{"formula": "[Cu(H3SiO4)(H2O)] dissolved in water", "case": "linear, singlet, ligand bound by 1 O, protonated at O ×3; ligand, in any protonation state: silicate", "xc": "ωB97M-V/SMD//B3LYP-D4 with no outer waters", "Wiberg bond order from Cu to the ligand's O": 0.28, "Wiberg bond order from Cu to water": 0.20}
{"formula": "[Cu(CO3)(H2O)2]⁻ anion in water", "case": "T-shaped, singlet, ligand bound by 1 O; ligand, in any protonation state: carbonate", "xc": "ωB97M-V/SMD//B3LYP-D4 with no outer waters", "Wiberg bond order from Cu to the ligand's O": 0.26, "lowest Wiberg bond order from Cu to water": 0.04, "highest Wiberg bond order from Cu to water": 0.17}